Calculated properties

| crystal | space group | system | theory | remark | result |
|---|---|---|---|---|---|
| orthorhombic Pt₃RhMo₄ | Amm2 | - | LDA | - | near-Fermi-level density of states (DOS, window half-width ≈ 0.2 eV) 0.647 states/eV per atom |
| orthorhombic AuK₂Br₂Cl₂ | Cmmm | -0.5% (001) biaxial strain | PBEsol | - | near-Fermi-level density of states (DOS, window half-width ≈ 0.2 eV) 0.414 states/eV per atom; strain energy E_s 0.104 meV per atom; mean in-plane stress σ_∥ (positive = tensile) -0.160 GPa |
| monoclinic Pt₃TeS₂Se₃ | Cm | - | vdW-DF-cx | - | near-Fermi-level density of states (DOS, window half-width ≈ 0.2 eV) 0.165 states/eV per atom |
| cubic ordered Cd₀.₇₅Hg₀.₂₅O | Pm-3m | - | WC | - | near-Fermi-level density of states (DOS, window half-width ≈ 0.2 eV) 0.121 states/eV per atom |
| tetragonal HfCo₂Si₂ | I4/mmm | - | r2SCAN-L | - | near-Fermi-level density of states (DOS, window half-width ≈ 0.2 eV) 0.483 states/eV per atom |
| orthorhombic Ti₂BaN₃ | Immm | keeping the CaTi₂N₃ lattice | HSE06 | - | near-Fermi-level density of states (DOS, window half-width ≈ 0.2 eV) 0.218 states/eV per atom |
| omega-Ti | - | - | PBEsol | - | near-Fermi-level density of states (DOS, window half-width ≈ 0.2 eV) 0.992 states/eV per atom; mean magnitude of the group velocity on the Fermi surface 2.334 10⁵ m/s |
| tetragonal AgSrBa₂ | P4/mmm | - | PBEsol | - | near-Fermi-level density of states (DOS, window half-width ≈ 0.2 eV) 0.989 states/eV per atom; mean magnitude of the group velocity on the Fermi surface 2.879 10⁵ m/s; isotropic shear modulus μ (Hill approximation) 9.50 GPa; VRH Young's modulus 23.86 GPa; elastic modulus C11 34.26 GPa; elastic modulus C12 6.78 GPa |
| trigonal MnSeF | P3m1 | - | rVV10 | - | near-Fermi-level density of states (DOS, window half-width ≈ 0.2 eV) 0.375 states/eV per atom; mean magnitude of the group velocity on the Fermi surface 2.817 10⁵ m/s; spin polarization around the Fermi energy 99.74 %; maximum local spin moment 3.787 Bohr magnetons |
| trigonal Mn₂HgCdTe₄ | P3m1 | - | PBEsol | not the ground state | near-Fermi-level density of states (DOS, window half-width ≈ 0.2 eV) 0.173 states/eV per atom; spin polarization around the Fermi energy -70.14 %; maximum local spin moment 4.422 Bohr magnetons |
| TaSiAs | P4/nmm | - | LDA | - | near-Fermi-level density of states (DOS, window half-width ≈ 0.2 eV) 0.229 states/eV per atom |
| hexagonal GaTi₄B₂S | P-6m2 | - | HSE06 | - | near-Fermi-level density of states (DOS, window half-width ≈ 0.2 eV) 0.351 states/eV per atom |
| ZnTaF6 | P312 | - | r2SCAN | doubtful: a missing or small moment may come from starting with too little spin, or none | near-Fermi-level density of states (DOS, window half-width ≈ 0.2 eV) 1.359 states/eV per atom |
| Mo2O2IBr3 | P1 | - | TM | doubtful | near-Fermi-level density of states (DOS, window half-width ≈ 0.2 eV) 0.419 states/eV per atom; maximum local spin moment 1.072 Bohr magnetons |
| tetragonal AlPd₅Ge | P4/mmm | keeping the Pd₅SnGe lattice | HSE06 | - | near-Fermi-level density of states (DOS, window half-width ≈ 0.2 eV) 0.234 states/eV per atom |
| cubic TaHfK₂O₆ | Fm-3m | - | r2SCAN | - | near-Fermi-level density of states (DOS, window half-width ≈ 0.2 eV) 0.523 states/eV per atom |